When D019 Al3Y(0001) with 16.0 O atoms per nm², deposited at random and annealed (ensemble average over 2 supercells, each 137 Å² in surface area) is calculated with PBEsol + Boltzmann transport (remark: the same calculation in r2SCAN missed its lab check on pure metals), the diffuse scattering fraction 1 - p (0 for specular scattering) is 0.664 and the one surface's contribution to (ρ − ρ0)d in a thick film is 40.45 μΩ cm nm.
When V_O near the a-HfO2/a-In3GaZn2O8 interface (at a depth of 1.1 Å in amorphous HfO2 from interface 1, with 2 Hf and 1 Zn nearest neighbors) is calculated with TASK (remark: one site in one model; shallow levels aren't counted; a lower structure may be missing), the lowest-formation-energy charge state across the whole amorphous In3GaZn2O8 band gap is 2 e.
When gaseous RuMe(CO)2 (name: dicarbonyl(methyl)ruthenium) is calculated with binary-encounter-Bethe (BEB) theory on Hartree-Fock orbitals with an ωB97M-V threshold (remark: not checked against measurements; Hartree-Fock's electronic state may differ from DFT's), the electron-impact total ionization cross section (TICS) at 10 eV is 0.118 Å², the electron-impact total ionization cross section (TICS) at 12 eV is 0.710 Å², the electron-impact total ionization cross section (TICS) at 15 eV is 1.96 Å², the electron-impact total ionization cross section (TICS) at 20 eV is 4.44 Å², the electron-impact total ionization cross section (TICS) at 30 eV is 8.61 Å² and the electron-impact total ionization cross section (TICS) at 50 eV is 12.3 Å².
We ran r2SCAN with a full core hole on an O atom (neighbours Ga at 1.86 Å (which has 4 O), Ga at 1.88 Å (4 O), Zn at 1.95 Å (4 O); 2.39 Å from the defect) at an O vacancy (charge 0; the missing O was bonded to 2 In, 1 Ga and 1 Zn; nearest metals In at 1.8 Å, In at 1.9 Å, Ga at 2.2 Å, Zn at 2.5 Å and Ga at 3.6 Å) in amorphous In-Ga-Zn oxide (In:Ga:Zn = 1:3:2) (1 eV broadening, energy scale calibrated to ZnO's measured peak) (remark: such values missed their lab check; a learned potential made the glass) and found that its O K-edge absorption onset at a cross section of 0.25 Mb is 532.61 eV, its center of mass of the O K-edge XAS spectrum between 528 and 548 eV is 538.93 eV, its energy of the 1st of 3 peaks in the oxygen K-edge X-ray absorption spectrum is 534.2 eV, its O K-edge absorption peak energy (2nd of 3 peaks) is 540.1 eV and its energy of the 3rd of 3 peaks in the O K-edge XAS spectrum is 542.4 eV.
When Ni2In3 in P-3m1 (grain-boundary-free, perfectly rough surfaces (p = 0), orientationally averaged) is calculated with RPBE + a Boltzmann size-effect model (remark: not checked against measurements; its bulk resistivity comes from a calculation that missed its lab check), the resistivity of a 5 nm wide square wire at 295 K is 41.6 micro-ohm cm, the resistivity of a 10 nm wide square wire at 295 K is 25.6 micro-ohm cm, the resistivity of a 20 nm wide square wire at 295 K is 17.5 micro-ohm cm and the resistivity of a 50 nm wide square wire at 295 K is 12.6 micro-ohm cm.
We ran r²SCAN on an O atom (bonded to 2 In, 1 Ga and 1 Zn; 3.54 Å from the defect) at an O vacancy (charge 0; the missing O was bonded to 2 In and 1 Ga; nearest metals In at 1.7 Å, In at 1.8 Å, Ga at 2.4 Å, Ga at 3.5 Å and In at 3.7 Å) in amorphous InGaZnO4 generated with a cooling rate of 270 K/ps (remark: not checked against measurements; a learned potential made the glass; includes a lasting rearrangement of the glass; with the core hole its sign may differ) and found that its ΔEB(O 1s, initial state) with respect to the pristine-film O average is -0.08 eV and its defect-induced initial-state shift in the O 1s binding energy of the same atom is 0.06 eV.
When tris(dimethylamino)silane adsorbed on methylated amorphous SiO2 (a model of SiOCH), with 2.8 Si-CH3 and 1.4 OH per nm² (1.45 nm² cell, gas at 10 Pa) is calculated with transition-state theory on HSE06-D3(BJ)//r2SCAN+rVV10 (remark: not checked against measurements; one patch of a glass that a learned potential made; the slab may have a lower form), the log10 of the equilibrium fractional coverage of the molecular (non-dissociated) precursor state at 250 °C, ignoring its reactions is -6.4.
When gaseous MoCl3I (name: trichloroiodomolybdenum) is calculated with r2SCAN-D4//ωB97X-D3(BJ) (remark: the singlet is spin-contaminated, so the true gap is probably about twice this), the electronic energy of the singlet state with respect to the triplet state is 0.40 eV.
When the reaction C6H5O* + H* → phenol at a full inhibitor layer of phenol (bound by phenol + OH* → C6H5O* + H2O; 3.6 per nm²) on amorphous Al2O3 with 7.2 OH per 100 Å² of surface (1.11 nm² surface unit cell) is calculated with transition-state theory on r2SCAN+rVV10 (remark: this method missed its lab check on layers' densities and losses; one patch of a glass that a learned potential made; the loss may only thin the layer; the slab has a lower form), the log10 of the net turnover frequency in s⁻¹ at 150 °C, neglecting competing reactions is 4.7, the log10 of the net turnover frequency in s⁻¹ at 250 °C, neglecting competing reactions is 7.2, the log10 of the net turnover frequency in s⁻¹ at 350 °C, neglecting competing reactions is 8.6 and the log10 of the net turnover frequency in s⁻¹ at 450 °C, neglecting competing reactions is 9.3.
We ran r2SCAN on r2SCAN+rVV10 geometries on intact adsorbed H2O2 on bare Cu(111) (coverage 1.14 per nm²) (remark: at best metastable, as a reacted form is lower) and found that its WF after adsorption is 4.89 eV.
We ran rev-vdW-DF2 on r2SCAN+rVV10 geometries on one HF molecule in organosilicate glass (SiCOH) with one methyl group to three Si (modelled as Si30C10O55H30) (at one cell's lowest site, centred 2.34 Å from the nearest atom of the undisturbed glass, closest contact H to O 1.63 Å) (remark: not checked against measurements; the glass is a bond-switching model) and found that its ΔE_sol (free gas → dissolved state, negative if exothermic) is -0.54 eV.
When Ba5Ga5Sn in P-6m2 (r2SCAN structure) is calculated with PBEsol, the average carrier speed at the Fermi level is 4.49 ×10⁵ m/s.
When the reaction Hf* + 4 F* → Hf vacancy + HfF4(g) at a top Hf atom (originally bonded to 6 F) on a-HfF4 (surface unit cell of 1.39 nm²) is calculated with HSE06-D3(BJ)//r2SCAN+rVV10 (remark: not checked against measurements; one site of one small amorphous model), the energy to desorb the etch product is 2.72 eV.
We ran HSE06 on r2SCAN geometries on Ru interstitial in a-La2O3 (total charge -1, EF halfway between the band edges, sample mean over cells with the metal at each cell's lowest-energy site) (remark: not checked against measurements; a learned potential made the glass; charge or spin leaves the guest in some cells; the glass settled further in some cells; this method may prefer other sites) and found that its solution energy referenced to the isolated Ru atom is -1.74 eV.
We ran r2SCAN+rVV10 on the reaction NH3(g) → NH2* + H* (dissociative adsorption) at the two atoms of one dimer (bare Si and bare Si) on otherwise H-saturated Si(001)(2×1) (surface cell area 2.36 nm²) and found that its ZPE contribution to the surface reaction barrier Ea, referenced to the adsorbed reactant is -0.21 eV, its zero-point energy correction to the transition-state energy relative to the separated reactants is -0.06 eV, its ZPE shift of the initial-state adsorption energy (before reaction) is 0.15 eV and its ΔE_ZPE of the product state, referenced to the separated reactants is -0.01 eV.
We ran RPBE//r2SCAN+rVV10 on the etch step *AgCl + *Cl → AgCl2(g) (the Ag is an adatom, and takes Cl from the terrace) on Ag(111) with 0.9×10¹⁴ Cl/cm² on its terrace (surface unit cell of 1.15 nm²) (remark: not checked against measurements) and found that its ΔE_rxn (to adsorbed products) is 0.03 eV and its reaction energy, final state the adsorbed product in its most stable form found is -0.25 eV.
We ran scalar-relativistic r2SCAN on an isolated system of one neutral aluminum atom and one neutral antimony atom (lowest electronic state found, relative to the separated-atom limit) (remark: not checked against measurements) and found that its V(r = 0.2 Å) is 11634.7 eV, its V(r = 0.25 Å) is 7174.2 eV, its V(r = 0.3 Å) is 4776.3 eV, its V(r = 0.35 Å) is 3327.0 eV, its V(r = 0.45 Å) is 1696.3 eV and its V(r = 0.5 Å) is 1254.2 eV.
When SiCl adsorbed on the Co(0001) surface is calculated with rev-vdW-DF2 (remark: some starts fell apart, so it may be short-lived), the net charge of the adsorbed species by Bader analysis is 0.29 e, the adsorbate-induced work function change, one adsorbate per 0.85 nm² is 0.03 eV and the highest harmonic wavenumber of the adsorbate is 592 1/cm.
When gaseous AsCl2(NHMe) (name: dichloro(methylamino)arsine) is calculated with binary-encounter-Bethe (BEB) theory on Hartree-Fock orbitals with an ωB97M-V threshold (remark: not checked against measurements), the kiz (Maxwellian, Te = 2 eV) is 3.2e-16 m³/s, the kiz (Maxwellian, Te = 3 eV) is 2.8e-15 m³/s, the kiz (Maxwellian, Te = 5 eV) is 1.9e-14 m³/s and the kiz (Maxwellian, Te = 10 eV) is 1e-13 m³/s.
When As on Si's site next to interstitial H in 4H-SiC in P63mc (4H polytype, charge +1, spin 1/2, on the quasi-cubic site of Si, about Cs symmetry, nucleus: C with 1 H at 1.13 Å and 3 Si at 1.87 to 1.88 Å, 2.38 Å from the atom with the most spin) is calculated with HSE06 (remark: this charge is never the stable one), the A_iso(¹³C) is 177 MHz, the axial component b of the carbon-13 hyperfine tensor (A∥ = a + 2b) is 1.16 MHz, the ∫(ρ↑ − ρ↓) dV over the atom's Voronoi cell is 0.066 electrons, the atomic s spin population ρs (PAW sphere) is 0.023 electrons and the p-orbital spin population in the atom's PAW sphere is 0.004 electrons.
We ran LDA on polar orthorhombic ZrO2 (space group 29) with cation-site Mg at 3.12% and compensating O vacancies on 1.56% of the O sublattice ((111) film under +3% biaxial strain, one quasirandom Zr31MgO63 supercell, lowest of the unconstrained polarization-reversal paths found, 32 f.u. reversed) (remark: not checked against measurements; the polar phase is strongly distorted) and found that its ferroelectric switching energy barrier is 16.9 meV per formula unit.
When the gas-phase dissociative electron attachment e⁻ + BCl(OMe) → B(OMe) + Cl⁻ is calculated with CCSD(T)//ωB97X-D3(BJ) (remark: not checked against measurements), the 0 K thermochemical threshold energy is -0.50 eV.
We ran RPBE on r2SCAN+rVV10 geometries on a shorted capacitor of tetragonal (P4mm) PbTiO3 (001) between VO2-ended SrVO3(001) electrodes (17 cation planes thick, ending in PbO, cubic perovskite SrVO3 strained to fit the film, abrupt single-domain model) (remark: the same calculation in r2SCAN+rVV10 missed its lab check; carriers spilled into the film in r2SCAN+rVV10, so barriers and fields reflect a pinned band edge, not the interface; includes any change in the interface's bonding) and found that its n-type SBH difference between polarization states (away from minus toward the electrode) is 1.01 eV.
We ran scalar-relativistic Hartree-Fock on an isolated system of one neutral technetium atom and one neutral rhodium atom (lowest electronic state found, relative to the separated-atom limit) (remark: not checked against measurements) and found that its V(r = 1.3 Å) is 44.21 eV, its V(r = 1.4 Å) is 27.82 eV, its V(r = 1.5 Å) is 18.04 eV, its V(r = 1.6 Å) is 12.49 eV, its V(r = 1.8 Å) is 6.137 eV and its V(r = 2 Å) is 3.053 eV.